We ran r²SCAN+rVV10 on a Pca2_1 HfO2 (111) slab in vacuum (6 cation layers) (polarization along c, 1 OH⁻ adsorbed on the positive surface and 1 H⁺ on the negative surface per 45 Å² cell) (remark: not checked against measurements) and found that its average M–(μ_2-OH) bond length at the P− surface is 2.19 Å and its mean net charge from Bader analysis of OH with 2 cation neighbours on the polarisation's negative face is -0.70 e.